ordered Sn₀.₅Ge₀.₅O₂ (space group Cmmm)
functional: DFT (r2SCAN)
polycrystalline shear modulus in the Voigt-Reuss-Hill approximation: 118.0 GPa
E_VRH: 302.3 GPa

Ni₃Sb₄ (space group C2/m)
functional: PET-OMat-S (machine-learned potential)
polycrystalline shear modulus in the Voigt-Reuss-Hill approximation: 28.50 GPa
E_VRH: 77.39 GPa
Poisson's ratio (Voigt–Reuss–Hill average): 0.358
longitudinal wave velocity of the polycrystalline aggregate: 3.930 km s⁻¹
transverse sound velocity vt of the polycrystalline aggregate: 1.850 km s⁻¹
Debye temperature from elastic wave velocities: 232.8 K

Al₂NP (space group P3m1)
functional: BLYP
remark: doubtful
polycrystalline shear modulus in the Voigt-Reuss-Hill approximation: 59.32 GPa
E_VRH: 147.9 GPa
C11: 166.5 GPa
C12: 64.20 GPa
C13: 45.60 GPa
C33: 238.0 GPa

In2Ga3AlSb6 (space group Cm)
functional: PET-OMat-S (machine-learned potential)
polycrystalline shear modulus in the Voigt-Reuss-Hill approximation: 23.04 GPa
E_VRH: 58.26 GPa
highest Gamma-point phonon wavenumber of the calculated cell: 290.1 1/cm

CdMg₃S₃Se₃Zn₂ (space group P31m)
functional: SevenNet-0 (machine-learned potential)
polycrystalline shear modulus in the Voigt-Reuss-Hill approximation: 19.02 GPa
E_VRH: 50.70 GPa
highest Gamma-point phonon wavenumber of the calculated cell: 295.7 1/cm
mixing energy relative to MgZnSSe and MgCdSSe in the P3m1 structure: -2.384 meV/atom
Poisson's ratio (Voigt–Reuss–Hill average): 0.333
longitudinal wave velocity of the polycrystalline aggregate: 4.533 km s⁻¹

CuAu-ordered AlGaAs2 (space group P-4m2)
functional: GFN1-xTB (tight binding)
polycrystalline shear modulus in the Voigt-Reuss-Hill approximation: 28.65 GPa
E_VRH: 74.56 GPa
mixing energy relative to GaAs and AlAs in the F4̄3m structure: -30.06 meV/atom
Poisson's ratio (Voigt–Reuss–Hill average): 0.301
longitudinal wave velocity of the polycrystalline aggregate: 4.736 km s⁻¹
transverse sound velocity vt of the polycrystalline aggregate: 2.525 km s⁻¹

Co₂Ni₃PtSi₆ (space group Pm)
functional: SevenNet-l3i5 (machine-learned potential)
polycrystalline shear modulus in the Voigt-Reuss-Hill approximation: 38.67 GPa
E_VRH: 108.5 GPa
Poisson's ratio (Voigt–Reuss–Hill average): 0.402

diamond cubic elemental silicon
functional: DFT-PBEsol
polycrystalline shear modulus in the Voigt-Reuss-Hill approximation: 61.65 GPa
E_VRH: 151.7 GPa
C11: 156.6 GPa
C12: 62.42 GPa
C44: 73.86 GPa
Poisson's ratio (Voigt–Reuss–Hill average): 0.230
expt.: shear modulus 65.97 GPa (298 K, quasi-isotropic), Young's modulus 165 GPa, C11 165.7 GPa (cubic, single crystal), C12 64 GPa (cubic, single crystal, 298 K), C44 79.51 GPa (diamond, single crystal), Poisson's ratio 0.28 (cubic)

GePdPt (space group Pm)
functional: PET-OMat-S (machine-learned potential)
polycrystalline shear modulus in the Voigt-Reuss-Hill approximation: 35.90 GPa
E_VRH: 100.4 GPa
Poisson's ratio (Voigt–Reuss–Hill average): 0.399
longitudinal wave velocity of the polycrystalline aggregate: 4.019 km s⁻¹
transverse sound velocity vt of the polycrystalline aggregate: 1.651 km s⁻¹
Debye temperature from elastic wave velocities: 222.0 K

WHf2TiO8 (space group C222)
functional: MACE-MPA-0 (machine-learned potential)
polycrystalline shear modulus in the Voigt-Reuss-Hill approximation: 44.24 GPa
E_VRH: 121.2 GPa
highest Gamma-point phonon wavenumber of the calculated cell: 728.2 1/cm
mixing energy relative to WTi₃O₈ and WHf₃O₈ in the C222 structure: -1.606 meV/atom
Poisson's ratio (Voigt–Reuss–Hill average): 0.370
longitudinal wave velocity of the polycrystalline aggregate: 5.412 km s⁻¹

ordered Mg₀.₅Zn₀.₅Al₂Se₄ (space group F4̄3m)
functional: SevenNet-l3i5 (machine-learned potential)
polycrystalline shear modulus in the Voigt-Reuss-Hill approximation: 26.84 GPa
E_VRH: 71.06 GPa
highest Gamma-point phonon wavenumber of the calculated cell: 379.3 1/cm
mixing energy relative to ZnAl₂Se₄ and MgAl₂Se₄ in the Fd3̄m structure: -0.080 meV/atom
Poisson's ratio (Voigt–Reuss–Hill average): 0.324
longitudinal wave velocity of the polycrystalline aggregate: 4.833 km s⁻¹

ordered Ga₀.₇₅Al₀.₂₅As₀.₁₂₅P₀.₆₂₅Sb₀.₂₅ (space group Pm)
functional: PET-OMAD-S (machine-learned potential)
polycrystalline shear modulus in the Voigt-Reuss-Hill approximation: 36.12 GPa
E_VRH: 92.05 GPa
highest Gamma-point phonon wavenumber of the calculated cell: 407.4 1/cm
mixing energy relative to Ga₃AlAs₃Sb and Ga₃AlP₃Sb in the R3m structure: 0.568 meV/atom

ordered Na₀.₇₅Li₀.₂₅H₂N (space group C2)
functional: PET-OMAD-S (machine-learned potential)
polycrystalline shear modulus in the Voigt-Reuss-Hill approximation: 5.61 GPa
E_VRH: 14.89 GPa
highest Gamma-point phonon wavenumber of the calculated cell: 3371 1/cm
Poisson's ratio (Voigt–Reuss–Hill average): 0.327
longitudinal wave velocity of the polycrystalline aggregate: 3.975 km s⁻¹
transverse sound velocity vt of the polycrystalline aggregate: 2.014 km s⁻¹

CaCd₂Mg₂O₆Zn (space group Cm)
functional: SevenNet-0 (machine-learned potential)
polycrystalline shear modulus in the Voigt-Reuss-Hill approximation: 27.21 GPa
E_VRH: 74.61 GPa
highest Gamma-point phonon wavenumber of the calculated cell: 547.5 1/cm
Poisson's ratio (Voigt–Reuss–Hill average): 0.371
longitudinal wave velocity of the polycrystalline aggregate: 5.440 km s⁻¹
transverse sound velocity vt of the polycrystalline aggregate: 2.466 km s⁻¹

Co2Cu (space group P2/m)
functional: MEAM (force field)
polycrystalline shear modulus in the Voigt-Reuss-Hill approximation: 79.01 GPa
E_VRH: 207.7 GPa
Poisson's ratio (Voigt–Reuss–Hill average): 0.314
longitudinal wave velocity of the polycrystalline aggregate: 5.775 km s⁻¹
transverse sound velocity vt of the polycrystalline aggregate: 3.005 km s⁻¹
Debye temperature from elastic wave velocities: 443.8 K

Al₂GaIn₉Se₁₂ (space group P31m)
functional: MACE-MPA-0+D3(BJ) (machine-learned potential)
polycrystalline shear modulus in the Voigt-Reuss-Hill approximation: 15.66 GPa
E_VRH: 40.20 GPa
highest Gamma-point phonon wavenumber of the calculated cell: 334.6 1/cm
mixing energy relative to In₃GaSe₄ and In₃AlSe₄ in the P3m1 structure: -2.993 meV/atom

BaMg2PbSb (space group Pmm2)
functional: PET-OMat-S (machine-learned potential)
polycrystalline shear modulus in the Voigt-Reuss-Hill approximation: 15.55 GPa
E_VRH: 40.34 GPa
highest Gamma-point phonon wavenumber of the calculated cell: 239.8 1/cm
Poisson's ratio (Voigt–Reuss–Hill average): 0.297
longitudinal wave velocity of the polycrystalline aggregate: 3.123 km s⁻¹
transverse sound velocity vt of the polycrystalline aggregate: 1.677 km s⁻¹

ordered Ge₂.₅Si₀.₅N₄ (space group I4̄)
functional: DFT-PBEsol
polycrystalline shear modulus in the Voigt-Reuss-Hill approximation: 106.6 GPa
E_VRH: 272.4 GPa
C11: 281.9 GPa
C12: 164.7 GPa

Hg₃STe₅Zn₃ (space group P3m1)
functional: DFT (LDA)
polycrystalline shear modulus in the Voigt-Reuss-Hill approximation: 18.84 GPa
E_VRH: 50.42 GPa
C11: 76.55 GPa
C12: 41.33 GPa
C13: 33.62 GPa

Al₅Cu₂Ni₃ (space group P4/mmm)
functional: PET-OMat-S (machine-learned potential)
polycrystalline shear modulus in the Voigt-Reuss-Hill approximation: 60.00 GPa
E_VRH: 157.6 GPa
C11: 177.8 GPa
C12: 125.4 GPa
C13: 122.2 GPa
C33: 170.7 GPa

AlIn3P4 (space group P-43m)
functional: WC
polycrystalline shear modulus in the Voigt-Reuss-Hill approximation: 34.55 GPa
E_VRH: 89.10 GPa
mixing energy relative to AlP and InP in the F4̄3m structure: 7.914 meV/atom
Poisson's ratio (Voigt–Reuss–Hill average): 0.289
empirically estimated Vickers hardness: 5.217 GPa
longitudinal wave velocity of the polycrystalline aggregate: 5.266 km s⁻¹

BiSbTe₃ (space group R3m)
functional: PBE+D3(BJ)
polycrystalline shear modulus in the Voigt-Reuss-Hill approximation: 24.50 GPa
E_VRH: 60.70 GPa
C11: 78.09 GPa
C12: 18.42 GPa
C13: 27.39 GPa
C33: 50.36 GPa

ScTaO₄ (scandium orthotantalate) (space group Pc)
functional: SevenNet-l3i5 (machine-learned potential)
polycrystalline shear modulus in the Voigt-Reuss-Hill approximation: 66.08 GPa
E_VRH: 166.9 GPa

BiSbSeTe₂ (space group R3m)
functional: PBE+D3(BJ)
polycrystalline shear modulus in the Voigt-Reuss-Hill approximation: 24.50 GPa
E_VRH: 60.76 GPa
C11: 82.73 GPa
C12: 20.02 GPa
C13: 26.36 GPa
C33: 48.21 GPa